r2SCAN+U gives CsUCl5 [C2/c] an average Bader volume of Cs of 41.1 Å3, an average Bader volume of U of 19.2 Å3 and an average Bader volume of Cl of 35.7 Å3. DFT (r2SCAN) predicts that monoclinic Ca3NiZn [C2/m] has an average Bader volume of Ca of 17.6 Å3, an average Bader volume of Ni of 37.7 Å3 and an average Bader volume of Zn of 42.0 Å3. DFT (r2SCAN) predicts that monoclinic Ba5CmO6 [C2/m] has an average Bader volume of Ba of 25.0 Å3, an average QTAIM atomic volume of Cm of 18.3 Å3 and an average Bader volume of O of 16.0 Å3. DFT (r2SCAN) predicts that cubic CoCu7 [Fm-3m] has an average Bader volume of Co of 11.5 Å3 and an average Bader volume of Cu of 11.5 Å3. r2SCAN+U gives monoclinic Ca3LaV4O12 [Pm] an average Bader volume of Ca of 11.4 Å3, an average Bader volume of La of 16.6 Å3, an average Bader volume of V of 6.9 Å3 and an average Bader volume of O of 12.0 Å3. r2SCAN+U gives monoclinic NiP2O7 [P21] an average Bader volume of Ni of 6.6 Å3, an average Bader volume of P of 2.8 Å3 and an average Bader volume of O of 14.3 Å3. DFT (r2SCAN) predicts that cubic MgRhIrIn [F-43m] has an average Bader volume of Mg of 5.0 Å3, an average Bader volume of Rh of 19.6 Å3, an average Bader volume of Ir of 23.4 Å3 and an average Bader volume of In of 14.5 Å3. DFT (r2SCAN) gives tetragonal Ce2Pt2Pb [P4/mbm] an average Bader volume of Ce of 20.0 Å3, an average Bader volume of Pt of 25.6 Å3 and an average Bader volume of Pb of 29.2 Å3. DFT (r2SCAN) predicts that tetragonal SrCaPd5As2 [P4/mmm] has an average Bader volume of Sr of 18.2 Å3, an average Bader volume of Ca of 12.0 Å3, an average Bader volume of Pd of 20.0 Å3 and an average Bader volume of As of 19.8 Å3. DFT (r2SCAN) gives Ba2AgAu4Ga3 [P-4m2] an average Bader volume of Ba of 25.7 Å3, an average Bader volume of Ag of 21.0 Å3, an average Bader volume of Au of 27.0 Å3 and an average Bader volume of Ga of 17.5 Å3. DFT (r2SCAN) gives monoclinic Y3Rh2Ga4 [C2/m] an average Bader volume of Y of 15.5 Å3, an average Bader volume of Rh of 25.1 Å3 and an average Bader volume of Ga of 20.5 Å3. r2SCAN+rVV10 predicts that monoclinic Cs2Hg3I8 [Cm] has an average Bader volume of Cs of 40.7 Å3, an average Bader volume of Hg of 27.9 Å3 and an average Bader volume of I of 49.8 Å3. r2SCAN+rVV10 predicts that monoclinic CsCaCdI5 [C2/c] has an average Bader volume of Cs of 41.1 Å3, an average Bader volume of Ca of 14.8 Å3, an average Bader volume of Cd of 23.1 Å3 and an average Bader volume of I of 55.5 Å3. DFT (r2SCAN) gives monoclinic Hf3NiPd3As4 [Pm] an average Bader volume of Hf of 13.7 Å3, an average Bader volume of Ni of 13.0 Å3, an average Bader volume of Pd of 18.2 Å3 and an average Bader volume of As of 20.9 Å3. DFT (r2SCAN) gives CsLu2F7 [Cmmm] an average Bader volume of Cs of 34.3 Å3, an average Bader volume of Lu of 11.5 Å3 and an average Bader volume of F of 15.7 Å3. DFT (r2SCAN) gives hexagonal YMg6Zr [P-6m2] an average Bader volume of Y of 22.9 Å3, an average Bader volume of Mg of 15.9 Å3 and an average Bader volume of Zr of 67.2 Å3. r2SCAN+rVV10 predicts that monoclinic niobium triselenide [P21/m] has an average Bader volume of Nb of 12.9 Å3 and an average Bader volume of Se of 24.7 Å3. r2SCAN+rVV10 predicts that monoclinic AsSAt [P21/c] has an average Bader volume of As of 20.9 Å3, an average Bader volume of S of 26.4 Å3 and an average Bader volume of At of 43.5 Å3. r2SCAN+rVV10 predicts that triclinic C10H3Br2Cl2IN2 [P1] has an average Bader volume of C of 9.2 Å3, an average Bader volume of H of 7.0 Å3, an average Bader volume of N of 15.9 Å3, an average Bader volume of I of 44.4 Å3, an average Bader volume of Br of 36.1 Å3 and an average Bader volume of Cl of 29.3 Å3. DFT (r2SCAN) predicts that hexagonal ErCdGa [P-62m] has an average Bader volume of Er of 17.7 Å3, an average Bader volume of Cd of 22.6 Å3 and an average Bader volume of Ga of 23.8 Å3. DFT (r2SCAN) predicts that orthorhombic CsTlSO4 [Cmcm] has an average Bader volume of Cs of 34.0 Å3, an average Bader volume of Tl of 31.6 Å3, an average Bader volume of S of 3.6 Å3 and an average Bader volume of O of 17.0 Å3. DFT (r2SCAN) gives orthorhombic lanthanum oxycarbonate [Ama2] an average Bader volume of La of 18.7 Å3, an average Bader volume of C of 3.6 Å3 and an average Bader volume of O of 14.9 Å3. r2SCAN+rVV10 predicts that NaTl2PSe4 [I-42m] has an average Bader volume of Na of 10.2 Å3, an average Bader volume of Tl of 29.3 Å3, an average Bader volume of P of 15.1 Å3 and an average Bader volume of Se of 33.7 Å3. DFT (r2SCAN) gives tetragonal WFe3 [P4/mmm] an average Bader volume of W of 15.4 Å3 and an average Bader volume of Fe of 11.6 Å3. DFT (r2SCAN) gives hexagonal TiTaCAs [P63mc] an average Bader volume of Ti of 9.0 Å3, an average Bader volume of Ta of 12.4 Å3, an average Bader volume of C of 12.8 Å3 and an average Bader volume of As of 20.5 Å3. DFT (r2SCAN) predicts that hexagonal TiMnGa [P63/mmc] has an average Bader volume of Ti of 11.5 Å3, an average Bader volume of Mn of 15.1 Å3 and an average Bader volume of Ga of 18.5 Å3. DFT (r2SCAN) gives monoclinic Sc8FeGa2 [C2/m] an average Bader volume of Sc of 14.7 Å3, an average Bader volume of Fe of 37.6 Å3 and an average Bader volume of Ga of 36.4 Å3. DFT (r2SCAN) predicts that orthorhombic MoPt5 [Cmmm] has an average Bader volume of Mo of 12.0 Å3 and an average Bader volume of Pt of 15.9 Å3. DFT (r2SCAN) gives cubic NbCoNiZn [F-43m] an average Bader volume of Nb of 13.4 Å3, an average Bader volume of Co of 13.1 Å3, an average Bader volume of Ni of 13.4 Å3 and an average Bader volume of Zn of 12.2 Å3. DFT (r2SCAN) predicts that orthorhombic Sc2RhPdAl4 [Amm2] has an average Bader volume of Sc of 11.7 Å3, an average Bader volume of Rh of 32.9 Å3, an average Bader volume of Pd of 31.1 Å3 and an average Bader volume of Al of 12.4 Å3. DFT (r2SCAN) predicts that Co2MnSn [Fm-3m] has an average Bader volume of Co of 12.8 Å3, an average Bader volume of Mn of 11.1 Å3 and an average Bader volume of Sn of 16.0 Å3. r2SCAN+U gives monoclinic Ni3Fe(PO4)4 [Pm] an average Bader volume of Ni of 8.2 Å3, an average Bader volume of Fe of 7.6 Å3, an average Bader volume of P of 2.8 Å3 and an average Bader volume of O of 13.5 Å3.